Computed values

SevenNet-l3i5 (machine-learned potential) run on monoclinic Ni3Pd5Se8 (space group C2/m, monoclinic) finished: highest zone-center phonon frequency of the computed cell = 241.0 cm^-1, formation energy referenced to the P63/mmc phases of PdSe and NiSe = 5.365 meV per atom
HSE06 run on Au6Ag2Zn3 (space group C2/m), (100) surface, 13.9 Å film finished: WF = 4.57 eV
PBEsol run on cubic Ti3Bi (space group Pm-3n, cubic) finished: electronic density of states near the Fermi level (within about 0.4 eV) = 1.495 states/eV per atom
LDA run on delafossite AgInO2, Pd_In, 1 in 7 (remark: doubtful: it includes the strain energy of another functional's geometry) finished: substitutional energy = 3.43 eV